crystal  case  method  remark  (+1/0) charge transition level above the VBM of amorphous Y2O3 [eV]
interstitial H near the interface of amorphous Y2O3 on amorphous SiO2  5.6 Å into the amorphous Y2O3 from interface 2, bonded to 1 O + 1 Y at charge +1, bonded to 4 Y at charge -2  TASK  one site in one model; a metastable level in HSE06; the H stays a proton, with its electrons on the stack's own atoms; the same calculation in HSE06 missed its lab check  3.40